Computed values

potassium lead iodide (K2PbI4) (space group No. 12); HSE06; mean K-site bond distance (CN = 12): 4.096 Å